Calculated properties

formula & case & theory & remark & lowest principal static permittivity & middle principal static permittivity & highest principal static permittivity \\
\hline
rutile-structured TiO2 with 2 lead substituted for titanium and 2 missing oxygen atoms per 8 formula units & Cm symmetry, lowest in energy of the configurations tested, zero-stress cell, axes as in ideal rutile (a ≤ b), single domain at constant strain and 0 K & DFT-LDA & the same calculation in r2SCAN+rVV10 missed its lab check; the rutile cell is probably only metastable; the rutile cell is partly reconstructed; the cell is polar, so this may be a frozen ferroelectric's response; undoped rutile TiO2 comes out much too soft & 40.9 & 59.2 & 62.0 \\
rutile-structured TiO2 with 1 barium substituted for titanium and 1 missing oxygen atom per 12 formula units & lowest in energy of the configurations sampled, zero-stress P1 structure, undistorted rutile axes a ≤ b, monodomain at 0 K with strain held fixed & r2SCAN+rVV10 with PBEsol's Born charges and ε∞ & this method missed its lab check; the rutile cell is probably only metastable; the rutile cell is partly reconstructed; the rutile cell can't hold a distortion that may lower it; the cell is polar, so this may be a frozen ferroelectric's response; undoped rutile TiO2 comes out much too soft & 52.1 & 59.7 & 110 \\